Calculated properties

formula; space group; theory; result; observed
CsBa4Nb13O22; I4mm; r2SCAN; "volumetric mass density 6.69 g/cc; energy above the convex hull of competing phases 30 meV/atom; atomisation energy per atom 6.56 eV per atom; Fermi-level density of states 0.20 per eV per atom"; -
Hf₁₈Ti₁₉Si₁₇; R3m; r2SCAN; "volumetric mass density 8.20 g/cc; energy above the convex hull of competing phases 24 meV/atom; atomisation energy per atom 5.97 eV per atom; Fermi-level density of states 0.53 per eV per atom"; -
Ba8Sc3HfTa4O24; Pm-3m; r2SCAN; "volumetric mass density 7.46 g/cc; energy above the convex hull of competing phases 7 meV/atom; atomisation energy per atom 6.84 eV per atom; Fermi-level density of states 0.15 per eV per atom"; -
Ba₂NiPtO₆; P2₁/m; r2SCAN+U; "volumetric mass density 7.19 g/cc; energy above the convex hull of competing phases 6 meV/atom"; -
Ta₂ReC₂; I4/mmm; PBEsol; "volumetric mass density 16.05 g/cc; energy above the convex hull of competing phases 120 meV/atom; Fermi-level density of states 0.57 per eV per atom"; -
La₉Ir₂In₈; Cmmm; r2SCAN; "volumetric mass density 7.55 g/cc; energy above the convex hull of competing phases 42 meV/atom; atomisation energy per atom 4.30 eV per atom; Fermi-level density of states 0.79 per eV per atom"; -
BaC₂S₂O₆F₆; C2/c; r2SCAN+rVV10; "volumetric mass density 3.12 g/cc; energy above the convex hull of competing phases 118 meV/atom; atomisation energy per atom 4.61 eV per atom"; -
AgSbO3; Pmma; r2SCAN; "volumetric mass density 7.06 g/cc; energy above the convex hull of competing phases 40 meV/atom; atomisation energy per atom 3.90 eV per atom"; -
Ir₇Ga₈; Pm3̄m; r2SCAN; "volumetric mass density 14.60 g/cc; atomisation energy per atom 5.26 eV per atom; Fermi-level density of states 0.337 per eV per atom"; -
Ru7RhPt2; R3m; r2SCAN; "volumetric mass density 14.35 g/cc; energy above the convex hull of competing phases 15 meV/atom; atomisation energy per atom 6.09 eV per atom; Fermi-level density of states 1.00 per eV per atom"; -
Na₂Zr₁₀Bi₂N₅; I4̄m2; r2SCAN; "volumetric mass density 6.55 g/cc; atomisation energy per atom 5.78 eV per atom; Fermi-level density of states 0.484 per eV per atom"; -
SrNdGaO₄; P2₁/c; r2SCAN; "volumetric mass density 6.08 g/cc; energy above the convex hull of competing phases 3 meV/atom"; -
HgZn₂; P3̄m1; r2SCAN; "volumetric mass density 10.22 g/cc; energy above the convex hull of competing phases 141 meV/atom; atomisation energy per atom 0.99 eV per atom; Fermi-level density of states 0.30 per eV per atom"; -
Ca₂TaSbO₇; Imma; r2SCAN; "volumetric mass density 5.79 g/cc; energy above the convex hull of competing phases 11 meV/atom; atomisation energy per atom 5.97 eV per atom"; -
Hf5TlPbB8; P3m1; r2SCAN; "volumetric mass density 11.98 g/cc; atomisation energy per atom 6.58 eV per atom; Fermi-level density of states 0.192 per eV per atom"; -
Ag2Hg2SiSe3S2; C2; r2SCAN; "volumetric mass density 6.30 g/cc; energy above the convex hull of competing phases 41 meV/atom; atomisation energy per atom 2.82 eV per atom"; -
TlGaTe₂; C2/c; r2SCAN+rVV10; "volumetric mass density 6.64 g/cc; energy above the convex hull of competing phases 39 meV/atom; atomisation energy per atom 3.00 eV per atom"; -
CsRbSc₂O₄; Pc; r2SCAN+rVV10; "volumetric mass density 3.90 g/cc; energy above the convex hull of competing phases 34 meV/atom; atomisation energy per atom 5.63 eV per atom"; -
thiogallate-type CdAl₂Se₄; -; r2SCAN; "volumetric mass density 4.40 g/cc; energy above the convex hull of competing phases -24 meV/atom; atomisation energy per atom 3.60 eV per atom"; density = 4.54 g/cm³ (defect chalcopyrite)
CsIr4Ga3; P4/mmm; r2SCAN+rVV10; "volumetric mass density 10.77 g/cc; energy above the convex hull of competing phases 419 meV/atom; atomisation energy per atom 4.94 eV per atom; Fermi-level density of states 0.85 per eV per atom"; -
SrZnAs₂; P2₁/m; r2SCAN+rVV10; "volumetric mass density 5.48 g/cc; energy above the convex hull of competing phases 9 meV/atom; atomisation energy per atom 3.29 eV per atom"; -
ThMo₂O₈; P2₁/c; r2SCAN; "volumetric mass density 4.92 g/cc; energy above the convex hull of competing phases 8 meV/atom; atomisation energy per atom 6.33 eV per atom"; ThMo2O8 (β (orthorhombic, low-temperature), Pbca): density = 5.01 g/cm³
LiCa4B3N6; Im-3m; r2SCAN; "volumetric mass density 2.65 g/cc; atomisation energy per atom 5.43 eV per atom"; density = 2.626 g/cm³ (cubic, X-ray density)
Ba₂Sr₃BiCuTi₅O₁₈; P3; r2SCAN; "volumetric mass density 6.05 g/cc; energy above the convex hull of competing phases 45 meV/atom; atomisation energy per atom 5.99 eV per atom"; -
Ni₆Mo₂Sb₂O₁₇; R32; r2SCAN+U+rVV10; "volumetric mass density 5.56 g/cc; energy above the convex hull of competing phases 86 meV/atom"; -
Rb2CuCl3; Pnma; r2SCAN; "volumetric mass density 3.30 g/cc; energy above the convex hull of competing phases 2 meV/atom; atomisation energy per atom 3.24 eV per atom"; -
RbZn₄As₃; P4/mmm; r2SCAN+rVV10; "volumetric mass density 5.42 g/cc; energy above the convex hull of competing phases -18 meV/atom; atomisation energy per atom 2.48 eV per atom"; -
alpha-SnS; -; rev-vdW-DF2; "volumetric mass density 5.09 g/cc; energy above the convex hull of competing phases -123 meV/atom"; density = 5.08 g/cm³ (288 to 298 K)
Li4Zr9N12; C2/m; r2SCAN; "volumetric mass density 5.74 g/cc; energy above the convex hull of competing phases 59 meV/atom; atomisation energy per atom 6.26 eV per atom; Fermi-level density of states 0.18 per eV per atom"; -
Ti₂BO; P6̄m2; r2SCAN; "volumetric mass density 5.00 g/cc; energy above the convex hull of competing phases 54 meV/atom; atomisation energy per atom 6.41 eV per atom; Fermi-level density of states 0.27 per eV per atom"; -
Dy₃CdO₂(BH₄)₂Br₄F; P3; r2SCAN; "volumetric mass density 5.23 g/cc; energy above the convex hull of competing phases 43 meV/atom"; -
Rb₃La₂V₃O₁₂; C2/c; r2SCAN; "volumetric mass density 4.40 g/cc; energy above the convex hull of competing phases 16 meV/atom; atomisation energy per atom 5.84 eV per atom"; -